DFT results

Within harmonic transition-state theory on RPBE//rev-vdW-DF2, N₂H₄* → 2 NH₂* on acac-precovered Rh(211) (1.7 acac/nm²) (1.78 nm² cell, acac: acetylacetonate) (remark: any barrier to entering the layer is left out) is found to have a log10 of the reactive uptake coefficient at 300 °C, excluding site blocking by the layer of 0.0.

Within harmonic transition-state theory on RPBE//rev-vdW-DF2, decomposition of adsorbed HCOOH to adsorbed HCO and adsorbed OH on Ru(101̄5) with 8.9 preadsorbed O atoms per nm² (1.35 nm² cell) (remark: the barrier may be too high, as the path starts above the reactants' lowest state; the layer rearranges into a higher form than its reference, and a lower one may exist; the search may have missed a lower arrangement of the layer; any barrier to entering the layer is left out) is found to have a log10 of the reactive uptake coefficient at 300 °C, excluding site blocking by the layer of -16.2.

the SiH₃N(CH₃)₂* → N(CH₃)₂* + SiH₃* step on a mixed Co/Si-terminated CoSi(100) slab carrying 3.4 co-adsorbed CH₂CHCH₂ per nm² (1.17 nm² cell) was studied in harmonic transition-state theory on RPBE//rev-vdW-DF2 (remark: the layer rearranges into a higher form than its reference, and a lower one may exist; only an estimate, as no saddle converged; may be too fast, as any rise to the separated fragments isn't counted), where its log10 of the reactive uptake coefficient at 300 °C, excluding site blocking by the layer equals -31.6.

the reaction Ir(MeCp)(chd)* → Ir(chd)* + (MeCp)* on Ir(211) precovered with 1.6 (MeCp) per nm² (1.82 nm² cell, chd: 1,3-cyclohexadiene) was studied in harmonic transition-state theory on r2SCAN+rVV10//rev-vdW-DF2 (remark: the same calculation in rev-vdW-DF2 missed its lab check on clean surfaces' barriers; may be too fast, as any rise to the separated fragments isn't counted), where its log10 of the reactive uptake coefficient at 300 °C, excluding site blocking by the layer equals 0.0.